First-principles data

Calculations on CuSeO<sub>4</sub> in P2<sub>1</sub>/m with r2SCAN+rVV10 yield a calculated E<sub>g</sub> of 1.1 eV.

With r²SCAN, we obtain for MnVO<sub>4</sub> in P2<sub>1</sub>/c a cell volume per atom of 10 Å³/atom.

Calculations on Ta4C3Sb2 in P-3m1 with r2SCAN+rVV10 yield a density of 11.82 g/cm³, an E<sub>compound</sub> − E<sub>competing</sub> phases of 71 meV/atom, a crystal binding energy relative to isolated atoms of 7.40 eV/atom and a density of states at the Fermi level of 0.40 per eV per atom.

Calculations on FeV2SbO8 in Cmmm (double counting: following, kelvin: 600) with PBEsol+DMFT at 600 K, paramagnetic yield a max. long-lived local moment m<sub>z</sub> (DMFT, PM phase) of 4.6 μ_B and a maximum instantaneous local moment along a single axis (DMFT) of 4.69 μ_B.